{"compound": "CsLiMgI4", "space_group": "I-4", "method": "r²SCAN", "ρ_calc [g cm⁻³]": 3.41, "formation energy with respect to competing phases [meV per atom]": 25, "cohesive energy (E_coh) [eV per atom]": 2.71}
{"compound": "calcium orthotellurate (Ca3TeO6)", "space_group": "P2_1/c, No. 14", "method": "PBE", "cell volume per atom [Å³ per atom]": 13.4}